## Sc4SnN3 (P6_3/mmc)
DFT (r2SCAN) results
maximum ρλ over the transport axes: 95.4 ×10⁻¹⁶ Ω m²

## Y2AgAl8 (P4/mmm)
DFT (r2SCAN) results
maximum ρλ over the transport axes: 30.1 ×10⁻¹⁶ Ω m²

## NiIrIn2 (P4/mmm)
DFT (r2SCAN) results
maximum ρλ over the transport axes: 16.1 ×10⁻¹⁶ Ω m²

## BaCuSb2 (Cmcm)
r²SCAN+rVV10 results
maximum ρλ over the transport axes: 217 ×10⁻¹⁶ Ω m²

## Y3Rh4B4C3 (I4/mmm)
DFT (r2SCAN) results
maximum ρλ over the transport axes: 26.7 ×10⁻¹⁶ Ω m²

## Sr2Ni3P3 (Immm)
DFT (r2SCAN) results
maximum ρλ over the transport axes: 48.2 ×10⁻¹⁶ Ω m²

## Hf3Co2Ga4 (P-6)
DFT (r2SCAN) results
maximum ρλ over the transport axes: 37.0 ×10⁻¹⁶ Ω m²

## CuGe2SiAs4 (Fmm2)
DFT (r2SCAN) results
maximum ρλ over the transport axes: 65.8 ×10⁻¹⁶ Ω m²